DFT results

formula, space group, case, theory, remark, result, measured
In8As7Sb, P-4m2, +1.2% biaxial strain in the (001) plane, GAM, -, mean atomic volume 32.3 Å3/atom, -
MnB2, P6/mmm, +2.4% uniaxial strain along [0001], mTASK, -, net spin moment 0.00 μB/atom, "unstrained MnB2 (AlB2 type, P6/mmm): saturation moment per atom 0.0833 μB (bulk magnetic measurements)"
SnMnTl₂Te₄, I4̄2m, +1% biaxial strain in the (001) plane, GW (G0W0 from r2SCAN), -, calculated band gap 1.14 eV, -
Al₂AgCuTe₄, P1, +3% biaxial strain in the (001) plane, PBEsol, -, energy difference ΔE with respect to the unstrained lattice 13.11 meV/atom; half-trace of the in-plane stress tensor (compression negative) 2.430 GPa, -
PtPd₂V₃, P4/mmm, -, MACE-MPA-0 (machine-learned potential), -, softest optical mode frequency at q = 0 (negative if unstable) 70.00 cm^-1, -
CaSr₂Br₆, C2/m, -1.5% uniaxial strain along [001], rev-vdW-DF2, -, mean atomic volume 33.6 Å3/atom, -
HfPdNiAl, P-6m2, -, LDA, -, heat of formation -0.75 eV atom⁻¹, -
IrCs₄S₄, C2/m, -, HSE06, not the ground state, minimum distance from Cs to its nearest neighbors 3.463 Å; maximum distance from Cs to its first-shell neighbors 4.056 Å, -
CuFe₂Hf₃, P4/mmm, -, MACE-MPA-0 (machine-learned potential), -, C44 53.81 GPa; Voigt-Reuss-Hill Poisson ratio ν_VRH 0.308; v_L (polycrystal) 4.161 km/s; polycrystalline transverse sound velocity 2.193 km/s; Debye temperature derived from elastic moduli 289.8 K, -
Fe5Sn2Si, Cmmm, -, PBEsol, not the ground state, maximum distance from Sn to its first-shell neighbors 3.052 Å, -
IrSbP, P2₁/c, +1.6% biaxial strain in the (001) plane, r²SCAN, -, energy difference ΔE with respect to the unstrained lattice 11.07 meV/atom; half-trace of the in-plane stress tensor (compression negative) 5.777 GPa, -
Cu, Im-3m, at 2 GPa, PET-OMat-S (machine-learned potential), -, C11 145.4 GPa; C12 158.9 GPa; C44 103.2 GPa, -
CoMgLi₂N₂, R3m, -, LDA, not the ground state, density of electronic states g(E) within roughly 0.2 eV on either side of the Fermi level 0.447 states/eV per atom; spin polarization near the Fermi level -24.82 %; maximum site-projected spin moment 1.569 Bohr magnetons, -
MoNbN₂, P3̄m1, -, r²SCAN, -, density of electronic states g(E) within roughly 0.2 eV on either side of the Fermi level 0.394 states/eV per atom; Fermi velocity averaged over the Fermi surface 6.050 10⁵ m/s, -
FeMoSc, Imma, -, optPBE-vdW, -, net spin moment 0.23 μB/atom, -
PdPt₆Fe, P4/mmm, -, MACE-MPA-0 (machine-learned potential), -, mean atomic volume 15.2 Å3/atom, -